{"formula": "gas-phase abstraction from TiCl₄ by atomic hydrogen to form TiCl₃ and HCl", "xc": "transition-state theory with Eckart tunneling on PW6B95-D3(BJ)//ωB97X-D3(BJ)", "remark": "not checked against measurements", "log10 k_HPL at 100 °C (k in cm³/molecule/s)": -12.4, "log10 k_HPL at 200 °C (k in cm³/molecule/s)": -11.9, "log10 k_HPL at 300 °C (k in cm³/molecule/s)": -11.5, "log10 k_HPL at 400 °C (k in cm³/molecule/s)": -11.1}
{"formula": "Ir_2/ML-MoSe₂ (ML = monolayer)", "case": "most stable cluster geometry obtained, surface reaction not included", "xc": "HSE06+D3(BJ)//r2SCAN+rVV10", "remark": "the same calculation in r2SCAN+rVV10 missed its lab check; rests on an intact structure that is metastable against reacting with the surface; the flat form isn't level", "Eb/n relative to isolated adatoms (positive = attractive) [eV]": 0.32, "adatom detachment energy (one atom, final state an isolated adatom) [eV]": 0.64, "energy released per atom on forming the adsorbed cluster from free gas-phase atoms (positive if exothermic) [eV]": 3.17}